First-principles data

DFT-r2SCAN predicts that Cs2ZnTiO4 (space group P21) has a shear modulus μ of 22 GPa and an E of 56 GPa.
DFT-r2SCAN predicts that Ba$_2$SrO$_3$ (space group Immm, no. 71) has a lattice thermal conductivity κ$_a$ at 300 K from r2SCAN BTE calculations of 2.97 W/mK, a b-axis lattice thermal conductivity at 300 K from the Boltzmann transport equation with r2SCAN of 2.69 W/mK, a c-axis κ$_{lat}$ at 300 K from first-principles Boltzmann transport (r²SCAN) of 2.45 W/mK, a MFP below which phonons contribute 50% of κ$_{lat}$ at 300 K (r²SCAN, BTE) of 17.0 nm, an isotope-pure κ$_{ph}$ at T = 300 K, averaged over directions (BTE, r2SCAN) of 2.71 W/mK and a four-phonon (4ph) share of scattering among the phonons responsible for heat transport at 300 K from the Peierls–Boltzmann equation in r2SCAN of 15.7 %.
r2SCAN+rVV10 predicts that FrPbAt3 (space group R-3c) has a ΔE$_f$ of -0.94 eV atom⁻¹.
HSE06 with spin-orbit coupling gives SnS2 (space group Fd-3m) a difference between the direct and fundamental band gaps (HSE06+SOC) of 0.13 eV and a SOC-induced band gap narrowing (HSE06) of 0.00 eV.
DFT-r2SCAN predicts that In(SeO$_3$)Br (space group Pnma, no. 62) has a shear modulus μ of 23 GPa and an E of 57 GPa.
DFT-r2SCAN predicts that TiWO$_2$ (space group Pmn2$_1$, no. 31) has a ΔE$_f$ of -2.26 eV atom⁻¹.
HSEsol predicts that Cr$_4$Ti$_5$GeO$_{18}$ (space group P$\bar{1}$, no. 2) has a ΔE$_f$ of -2.81 eV atom⁻¹.
r2SCAN+rVV10 predicts that TaReO$_6$ (space group P1, no. 1) has a maximum zone-center phonon frequency without the nonanalytic correction of 1044 cm-1, a phonon frequency ω of the strongest Raman-active mode with 120 < ω < 400 cm⁻¹ of 182 cm-1, an absolute Raman efficiency of the dominant line in the 120–400 cm⁻¹ window of 442.3 10⁻⁹ per cm and steradian, a Raman area ratio A$_{peak}$/A$_{total}$ (strongest peak within 120–400 cm⁻¹ over full spectrum) of 15 % and a differential Raman cross-section per unit volume summed over all non-LO lines between 120 and 400 cm⁻¹ of 1313.1 10⁻⁹ per cm and steradian.
DFT-r2SCAN gives BeSiP$_2$ (space group I$\bar{4}$2d, no. 122) (carriers: holes, per-atom: 0.1) a r2SCAN superconducting transition temperature at a doping of 0.1 holes per atom of 3.2 K, a T$_c$ (anisotropic, r2SCAN, 0.1 holes/atom) of 3.1 K, a λ (r2SCAN, 0.1 holes/atom) of 0.47 and an Allen–Dynes log-average phonon frequency (0.1 holes/atom, r2SCAN) of 34.2 meV.
DFT-r2SCAN gives the (10$\bar{1}$1) facet of Ca$_2$Cu$_9$Au (space group P$\bar{6}$m2, no. 187) a surface formation energy of 1.28 J m-2.
AMSET (on HSE06's bands) predicts that Y2CS (space group P63/mmc) has a photodiode electron mobility μ$_n$ of 311.8 cm²/(V s) and a hole mobility in the photodiode of 128.5 cm²/(V s).
DFT-HSE06 gives tricalcium divanadate (space group C2/m, no. 12) a V/N of 13.1 Å^3/atom.
DFT-r2SCAN gives the (112) surface of BaPtSi3 (space group I4mm) a surface formation energy of 0.85 J m-2.
r2SCAN+rVV10 gives Sn3IrF3 (space group Im-3) a V/N of 18.5 Å^3/atom.
Boltzmann equation in PET-MAD, on a structure that the potential relaxed and DFT didn't predicts that Sr$_2$BiI (space group R$\bar{3}$m, no. 166) (temperature: 300) has a relative weight of the Wigner coherence term in κ$_{lat}$ at 300 K (BTE with an ML interatomic potential) of 10.32 %, a fraction of the scattering of heat-carrying phonons arising from four-phonon (4ph) processes at 300 K in a Boltzmann transport calculation with a machine learning interatomic potential (MLIP) of 24.7 %, a κ-weighted median phonon MFP (MLIP, BTE, 300 K) of 7.4 nm, a lattice thermal conductivity along the a axis at 300 K from the Boltzmann transport equation with a machine learning interatomic potential of 0.60 W/mK, a lattice thermal conductivity κ$_b$ at 300 K from BTE calculations with an ML potential of 0.60 W/mK and a lattice thermal conductivity along the c axis at 300 K (BTE, MLIP) of 0.56 W/mK.
a calculation of effective masses (r2SCAN on HSE06's structure, without spin-orbit coupling) predicts that PbHf$_3$O$_8$ (space group P2, no. 3) has a splitting between the top two valence bands at the VBM of 0.22 eV.